{"compound": "BaRh4Sn6", "space_group": "I-42m", "system": "(001) surface, 4.8 Å film", "method": "PET-OMAD-S (machine-learned potential)", "surface formation energy [J/m2]": 1.06}
{"compound": "Ba₂P(001) surface", "space_group": "Fd3̄m, #227", "system": "d_slab = 6.6 Å", "method": "r²SCAN", "surface formation energy [J/m2]": 0.32}
{"compound": "Pt₈Ag(101̄0) surface", "space_group": "P3̄1m, #162", "system": "d_slab = 8.3 Å", "method": "r²SCAN", "surface formation energy [J/m2]": 2.16}
{"compound": "IrNiCu₂(110) surface", "space_group": "P4mm, #99", "system": "d_slab = 9.2 Å", "method": "SevenNet-l3i5 (machine-learned potential)", "surface formation energy [J/m2]": 1.91}
{"compound": "HgGeSe", "space_group": "P21/m", "system": "(010) surface, 7.9 Å film", "method": "DFT-LDA", "remark": "doubtful: it includes the strain energy of another functional's geometry", "surface formation energy [J/m2]": 0.41}
{"compound": "Hf₂VZn(110) surface", "space_group": "P4/mmm, #123", "system": "d_slab = 20.8 Å", "method": "HSE", "remark": "doubtful: it includes the strain energy of another functional's geometry", "surface formation energy [J/m2]": 0.09}
{"compound": "bct Sn(001) surface", "space_group": "I4/mmm, #139", "system": "d_slab = 16.9 Å", "method": "GGA-PBEsol", "surface formation energy [J/m2]": 0.49, "lab value": "Sn (I41/amd): mean surface energy = 0.69 J/m²"}
{"compound": "Fe₂PdNi₆(001) surface", "space_group": "C2/m, #12", "system": "d_slab = 21.4 Å", "method": "EAM (force field)", "surface formation energy [J/m2]": 2.06}
{"compound": "Pb₃Sn₂S₂Se₃(112̄0) surface", "space_group": "R3m, #160", "system": "d_slab = 8.4 Å", "method": "GGA-PBEsol", "remark": "doubtful: the cells may differ in a second way, such as a distortion that only some of them made, so their differences needn't come from the stated change", "surface formation energy [J/m2]": 0.32}
{"compound": "triclinic CuWO₄(100) surface", "space_group": "P1̄, #2", "system": "d_slab = 4.6 Å", "method": "r²SCAN", "remark": "not the ground state", "surface formation energy [J/m2]": 2.70}
{"compound": "SnTe₂(112̄0) surface", "space_group": "P3̄m1, #164", "system": "d_slab = 10.7 Å", "method": "GGA-PBEsol", "surface formation energy [J/m2]": 0.40}
{"compound": "FeF₂(001) surface", "space_group": "Pbcn, #60", "system": "d_slab = 9.8 Å", "method": "HSE", "remark": "not the ground state; doubtful: it includes the strain energy of another functional's geometry", "surface formation energy [J/m2]": 0.56}